Simulation summary

At the rev-vdW-DF2//PBE0-D3(BJ) level, the gas-phase reaction MoOCl3 → MoOCl2 + Cl shows a reaction enthalpy at 298 K of 357.3 kJ/mol.

According to r2SCAN + Boltzmann transport, fluorite-structured CoSi2(111)-Si surface with 1 Ta adatom/cell (as-cut d12 = 0.77 Å, second layer (Co), 147 Å² surface cell) (remark: this method missed its lab check on pure metals) has a diffuseness 1 - p of electron scattering (share of drift momentum lost, 0 if specular) of 0.649, an added resistivity times thickness per surface of a thick film of 12.25 μΩ cm nm, a diffuse-scattering cross-section per defect of 49.2 Å² and a rise in resistivity times thickness over the clean surface's, scaled to one defect per nm² of 9.29 μΩ cm nm.

At the B3LYP-D4/C-PCM level, the reaction intermediate for Zr–O bond cleavage by Cl⁻ in Zr(OH)3-OZr(OH)3 (ZrO2 cluster model) in aqueous solution (3 further explicit waters, etchant at 1 mol/L, a path on which the metal first binds the new group; at this point: with the bond whole and a new group other than water on the metal) shows a Zr-O distance (bond to the leaving group) of 2.229 Å, a Zr-Cl distance (new bond) of 2.645 Å and an angle between the new bond and the bond to the leaving group of 90 degrees.

According to r²SCAN, P segregated to the Σ11 (113)[1-10] symmetric tilt GB in face-centred cubic Ir (number of solute atoms per unit GB area = 1.17 nm⁻²) (remark: this method missed its lab check) has a segregation energy from its most stable site in bulk Ir (negative if bound) (most stable site) of -0.98 eV.

According to RPBE//rev-vdW-DF2, the elementary step CHCCHCC* → CCCHCC* + H* at the Al/Rh-terminated (110) surface of RhAl (remark: not checked against measurements) has a reaction energy (each species adsorbed separately) of 0.32 eV.

According to rev-vdW-DF2, the band of the antisymmetric Ge-H stretch of GeH3 bonded to Si (one mode per cell) at the reacting site after the step GeH4(g) → GeH3* + H* (at the two atoms of one dimer (bare Si and bare Si)) on clean Si0.25Ge0.75(001)-2×1 (2.5 nm² supercell) (remark: the product may have lower forms) has a harmonic wavenumber of 2060 cm-1.

According to ωB97M-V/SMD//B3LYP-D4 with 12 explicit outer waters, the aqueous equilibrium [Ti(OH)3(H2O)3]⁺ ⇌ [Ti(OH)4(H2O)2] + H⁺ (remark: this method missed its lab check; the method's mean absolute error on like measurements is 1.6 log units) has a pKa at 25 °C of 8.1 and a standard Gibbs energy of reaction at 25 °C of 46.2 kJ/mol.

According to RPBE//rev-vdW-DF2, splitting of cyclo[CH(SiCl)CHCHCHCH]* into cyclopentadienyl* and SiCl* on CsCl-type RuSi(110) with mixed Ru/Si termination (remark: not checked against measurements) has a reaction energy (each species adsorbed separately) of 0.39 eV.

According to ωB97M-V//ωB97X-D3(BJ), the gas-phase dissociation Pd(allyl)F⁻ → Pd(allyl)⁻ (rearranged) + F (remark: not checked against measurements) has a dissociation energy at 0 K of 4.83 eV.

At the r2SCAN-D4//ωB97X-D3(BJ) level, gaseous Ta(OEt)3 (name: triethoxotantalum) (remark: not checked against measurements; the ion is at best metastable) shows an adiabatic electron affinity of -0.27 eV and an anion vertical detachment energy of 0.38 eV.

At the r²SCAN level, nitrogen incorporated on the oxygen sublattice paired with aluminum incorporated on the hafnium sublattice in HfZrO4 (space group Pc) (alloy with ordered site occupancies, energetically preferred defect structure taken separately for each charge) (remark: the supercell may bias an open shell's anisotropy; not checked against measurements) shows a slope of the formation energy with tensile biaxial strain in the (001) plane (charge +3, Fermi level at the valence band top) of -84 meV/% and a slope of the formation energy with tensile strain under uniaxial stress along [100] (charge +3, Fermi level at the valence band top) of -66 meV/%.

According to r2SCAN+rVV10, the reaction GeH4(g) + H* → GeH3* + H2(g) (exchange with a surface group; the molecule's Ge atom gives one of its own H atoms to the leaving group, and takes the surface's) at a surface Ge atom on H-covered Ge(110) (1.36 nm² cell) (remark: not checked against measurements) has an adsorption energy before reaction (negative if bound) of -0.14 eV, a reaction energy (from the separated reactants to the separated products) of -0.37 eV, a reaction energy (from the separated reactants to the adsorbed products, before desorption) of -0.41 eV and a desorption energy of the gaseous product of 0.03 eV.

At the scalar-relativistic r2SCAN level, the Ar–Nb pair (neutral atoms, isolated) (lowest state found, V(r)/(Z_1Z_2e²/4πε_0r)) (remark: not checked against measurements) shows a screening function (1.2 Å apart) of 0.00652, a screening function (1.3 Å apart) of 0.00483, a screening function (1.4 Å apart) of 0.00357, a screening function (1.5 Å apart) of 0.00262, a screening function (1.6 Å apart) of 0.00190 and a screening function (1.8 Å apart) of 0.000942.

At the RPBE//rev-vdW-DF2 level, BO adspecies on the Al termination of Al3Ta(110) (remark: the same calculation in rev-vdW-DF2 missed its lab check) shows a formation energy (against BH3(g), H2O(g) and H2(g)) of -1.30 eV.

According to r²SCAN, an In atom (bonded to 5 O at 2.11 to 2.18 Å) in InGaZnO4 (amorphous, low density, 5.53 g/cm³) (sample 8, generated by quenching, no defect introduced) (remark: such values missed their lab check, which had only other elements; a learned potential made the glass) has a quadrupole coupling C_Q of ¹¹⁵In of 246 MHz and a field-gradient asymmetry η of 0.26.

At the HSE06 on r2SCAN geometries level, an In atom (neighbours O at 2.12, 2.15, 2.21 and 2.28 Å; H at 1.73 Å; nearest metal In at 3.28 Å; 1.73 Å from the defect) at interstitial H (charge -1; as H on metal; nearest metals In at 1.7 Å, Zn at 2.8 Å, In at 3.1 Å, Ga at 3.2 Å and Ga at 3.2 Å) in In-Ga-Zn oxide (amorphous, 3:2:1 metal atomic ratio) (remark: such values missed their lab check, which had only other elements; a learned potential made the glass; usually not the lowest form at this charge; the sign means little, as η is near 1) shows a quadrupole coupling C_Q of ¹¹⁵In of 496 MHz and a field-gradient asymmetry η of 0.94.

At the r²SCAN level, manganese diffusing by the vacancy mechanism in HfN (space group Fm-3m) (occupying the Hf lattice site, associated with a missing Hf atom) (remark: not checked against measurements; activation energies built on it missed their lab check) shows a migration barrier (in all three dimensions) of 3.70 eV and a top of the highest hop in which the guest moves (above the lowest guest-vacancy pair) of 1.36 eV.

At the r²SCAN level, an O atom (bonded to 3 In and 1 Ga; to 2 In and 1 Ga without the defect; 3.97 Å from the defect) at an O vacancy holding one H (charge +1; as H on metal; the missing O was bonded to 2 In and 1 Ga; nearest metals In at 1.8 Å, In at 2.0 Å, Ga at 2.8 Å, In at 3.6 Å and Ga at 3.7 Å) in amorphous In-Ga oxide (In:Ga = 1:1) (remark: such values missed their lab check; a learned potential made the glass; includes a lasting rearrangement of the glass) shows a quadrupole coupling C_Q of ¹⁷O of -2.22 MHz and a field-gradient asymmetry η of 0.15.

At the LAK + defect scattering theory level, off-center substitutional B at the Ni site in NiSi (space group Pnma) (remark: not checked against measurements) shows a residual resistivity in the dilute limit (averaged over directions) of 30.9 μΩ cm per at.%.

According to r2SCAN-D4/SMD//B3LYP-D4, the aqueous cleavage of the Si-O bond of Si(OH)2-O in the ring Si(OH)2O(Si(OH)2O)3 (a cluster model of SiO2) by HF2⁻ (3 extra explicit H2O, [etchant] = 1 M, associative pathway) (remark: this method missed its lab check) has a Gibbs energy barrier at 25 °C (largest rise from the reactants or any minimum reached first) of 47.7 kJ/mol and a log10 of the Eyring rate per bond in s⁻¹ (25 °C, 1 mol/L of etchant) of 4.4.

According to PBE0-D3(BJ)/SMD//B3LYP-D4, the aqueous cleavage of the Si-O bond of SiH3-OSiH3 (a cluster model of hydrogen silsesquioxane) by HF with H3O⁺ (3 further explicit waters, etchant at 1 mol/L, its parts already together, associative path) (remark: this method missed its lab check; no saddle was found, so a constrained structure stands in for it) has a Gibbs energy of the third transition state relative to the separated reactants (Si-O breaks, 25 °C) of 34.0 kJ/mol.

At the rev-vdW-DF2//r2SCAN+rVV10 level, the reaction MoOCl3* + H2 → MoHOCl2* + HCl on OH-terminated a-HfO2 (6.7 groups/nm²) with MoOCl4 dissociatively chemisorbed as MoOCl3* + Cl* (1.19 nm² surface unit cell) (remark: not checked against measurements; one patch of a glass that a learned potential made; other bonds change too; the precursor's own reaction is doubtful; the reference surface relaxed to a lower form) shows a reaction energy (from the separated reactants to the adsorbed products) of 0.72 eV, a reaction energy (from the separated reactants to the separated products) of 1.02 eV and a desorption energy of the gaseous product of 0.30 eV.

According to HSE06 on r2SCAN geometries, a Ga atom (neighbours O at 1.82, 1.85, 1.89 and 1.96 Å; nearest metal Zn at 2.87 Å; 1.78 Å from the defect) at an O vacancy (charge +1; the missing O was bonded to 3 Ga; nearest metals Ga at 1.6 Å, Ga at 1.8 Å, Ga at 1.9 Å, Ga at 3.3 Å and Zn at 3.5 Å) in Ga-Zn-O in the amorphous phase (Ga:Zn at. ratio 2:1) (remark: not checked against measurements; a learned potential made the glass; it may ionize in a larger cell; this method's Ga and In couplings were 30 to 70% too small in two measured radicals; the isotropic part lacks core polarization; this form is never the stable one in HSE06) has an isotropic ⁶⁹Ga hyperfine coupling of 163 MHz, a principal ⁶⁹Ga hyperfine value (smallest in size) of 158 MHz, a principal ⁶⁹Ga hyperfine value (middle in size) of 159 MHz and a principal ⁶⁹Ga hyperfine value (largest in size) of 171 MHz.

According to PW6B95-D3(BJ)//ωB97X-D3(BJ) (ωB97X-V for some structures), the gas-phase reaction Ru(C6H6) + Si(OH)(NH2)3 → RuH(OSi(NH2)3)(C6H6) (second reactant: a molecular model of a silanol on nitride; surface modeled: silicon nitride) (remark: not checked against measurements) has a reaction enthalpy at 298 K of -146.8 kJ/mol.

At the r2SCAN+rVV10 level, antipolar orthorhombic (Pbca) Hf0.5Zr0.5O2 with Al on 12.5% of the cation sites and compensating vacancies on 3.12% of the O sites (stress-free, one quasi-random Hf14Zr14Al4O62 cell) shows a mean Bader charge of Al of 2.59 e, a mean Bader charge of Hf of 2.72 e, a mean Bader charge of Zr of 2.68 e and a mean Bader charge of O of -1.39 e.

According to LAK on r2SCAN geometries, an O atom (bonded to 2 In and 2 Zn; 2.83 Å from the defect) at an O vacancy holding one H (charge -1; as H on metal; the missing O was bonded to 1 In, 1 Ga and 2 Zn; nearest metals Zn at 1.9 Å, Zn at 1.9 Å, In at 2.5 Å, Ga at 2.9 Å and In at 3.4 Å) in amorphous In-Ga-Zn oxide (In:Ga:Zn = 1:1:2) (remark: such values missed their lab check; a learned potential made the glass; it may ionize in a larger cell; metals trap two of the electrons, and in HSE06 such forms are almost never as stable as charge +1; includes a lasting rearrangement of the glass) has a quadrupole coupling C_Q of ¹⁷O of -1.56 MHz.

At the ωB97M-V//ωB97X-D3(BJ) level, the reactant complex of the gas-phase abstraction Ir(MeCp)(chd) + O → Ir(cyclo[C(CH2)CHCHCHCH])(chd) + OH (triplet; chd: 1,3-cyclohexadiene) (remark: not checked against measurements) shows an enthalpy at 298 K relative to the separated reactants of -111.5 kJ/mol.

According to RPBE//rev-vdW-DF2, Si(CH3)2(ads) → SiCH3(ads) + CH3(ads) on Co(0001) (remark: not checked against measurements) has a reaction energy (each species adsorbed separately) of 0.08 eV.

At the HSE06-D3(BJ)//r2SCAN+rVV10 level, the etch step (*Ge)2GeF2 + HF(g) → (*Ge)GeF3 + *GeH (HF breaking the Ge-Ge back bond; once the site has reacted with 1 HF) on Si0.5Ge0.5(100)(2×1) with one H per dimer atom (surface unit cell of 1.22 nm²) (remark: r2SCAN+rVV10 missed its lab check on barriers; one random arrangement of the alloy) shows an activation barrier (from the adsorbed state) of 2.02 eV, a transition-state energy (relative to the separated reactants) of 1.63 eV and a reverse barrier of 1.58 eV.

At the HSE06 level, an O vacancy near the interface of amorphous Al2O3 on amorphous InGa3Zn2O8 (3.2 Å into the amorphous Al2O3 from interface 1, at a site bonded to 4 Al, Fermi level at the VBM of amorphous InGa3Zn2O8, against O2 molecules) (remark: one site in one model; not checked against measurements) shows a formation energy (charge +1) of 2.76 eV and a formation energy (charge 0) of 6.66 eV.

At the r2SCAN-D4//ωB97X-D3(BJ) level, the gas-phase dissociation Bi(SH)3 → Bi(SH)2 + SH (remark: not checked against measurements) shows a bond dissociation energy at 0 K of 2.28 eV.

According to ωB97M-V//ωB97X-D3(BJ), the gas-phase dissociation AlHMeCl⁺ → AlHCl⁺ + CH3 (remark: not checked against measurements) has a dissociation energy at 0 K of 1.08 eV.